Calculated properties

HfO6Pb2Zr in Fm-3m by DFT (PBEsol) → average volume per atom 14.1 A^3/atom
Mn4O8Zn in R-3m by DFT (PBEsol) → average volume per atom 10.5 A^3/atom